When gaseous TaEtCl (name: chloro(ethyl)tantalum) is calculated with r²SCAN-D4//ωB97X-D3(BJ) (remark: not checked against measurements; a ground state's spin is unsure), the ionization energy without geometry relaxation is 7.12 eV, the IP_ad (cation rearranges during geometry optimization) is 6.81 eV, the electron affinity at the fixed neutral geometry is 0.60 eV, the electron affinity (adiabatic) is 0.53 eV and the vertical detachment energy (VDE) of the anion is 0.96 eV.